{"compound": "monoclinic hafnia", "space_group": "P2₁/c", "system": "point defect Tiᵢ, charge 0, atom: Hf with 7 O at 2.10 to 2.30 Å and 1 Ti at 2.51 Å, 2.5 Å from the defect", "method": "r²SCAN", "remark": "the ground state's spin is unsure", "Bader charge of Hf (ground state) [e]": 2.40}